At the HISS+SOC level, PtAu (P4/nmm) shows a DOS near EF (about ±0.2 eV) of 0.453 states/eV per atom and an avg. Fermi velocity vF of 6.954 10⁵ m/s.
According to LDA (VWN), Ag5Sc (No. 123) has a DOS near EF (about ±0.2 eV) of 0.436 states/eV per atom.
At the DFT-PBEsol level, La3C (No. 166) (cell parameters taken from Y3C) shows a DOS near EF (about ±0.2 eV) of 1.151 states/eV per atom, an avg. Fermi velocity vF of 2.898 10⁵ m/s, a direction-averaged ωp of 3.960 eV, an in-plane Drude plasma frequency of 3.896 eV, an ωp ∥ c of 4.087 eV and a ρ0λ averaged over transport directions of 12.01 10⁻¹⁶ Ω m².
According to DFT-PBEsol, Pd2P (Fm-3m) (on the lattice of Cu2P) has a DOS near EF (about ±0.2 eV) of 0.598 states/eV per atom, an avg. Fermi velocity vF of 6.277 10⁵ m/s, a direction-averaged ωp of 7.354 eV and a ρ0λ averaged over transport directions of 6.502 10⁻¹⁶ Ω m².
According to SOGGA, Nb3C2 (P4/mbm) (on the lattice of Nb3B2) has a DOS near EF (about ±0.2 eV) of 0.475 states/eV per atom.
According to optB88-vdW, Fe7Al2 (P-3m1) (+1.2% biaxial strain in the (0001) plane) has a DOS near EF (about ±0.2 eV) of 0.817 states/eV per atom, a spin polarisation near the Fermi level of -22.78 % and a maximum local spin moment of 2.371 μB.
At the hybrid DFT (HSE06) level, MoV2TiN4 (No. 156) shows a DOS near EF (about ±0.2 eV) of 0.354 states/eV per atom.
According to DFT-PBEsol, Ir5Ta3 (No. 38) has a DOS near EF (about ±0.2 eV) of 0.557 states/eV per atom, a shear modulus (VRH average) of 151.8 GPa, an E_VRH of 392.5 GPa, a Poisson's ratio (Voigt–Reuss–Hill average) of 0.293, a longitudinal acoustic velocity (polycrystalline average) of 5.019 km/s and a vt (polycrystal) of 2.715 km/s.
At the DFT-PBEsol level, AlMo (No. 129) shows a DOS near EF (about ±0.2 eV) of 0.491 states/eV per atom, an avg. Fermi velocity vF of 4.537 10⁵ m/s, a direction-averaged ωp of 4.544 eV, an in-plane Drude plasma frequency of 4.978 eV, an ωp ∥ c of 3.519 eV and a ρ0λ averaged over transport directions of 12.65 10⁻¹⁶ Ω m².
At the HISS level, Cu3Ni (No. 123) shows a DOS near EF (about ±0.2 eV) of 0.287 states/eV per atom and an avg. Fermi velocity vF of 9.603 10⁵ m/s.
According to DFT (LDA), HfZr3C4 (Cmmm) has a DOS near EF (about ±0.2 eV) of 0.146 states/eV per atom.
According to hybrid DFT (HSE06), VZrSb (No. 139) has a DOS near EF (about ±0.2 eV) of 0.430 states/eV per atom.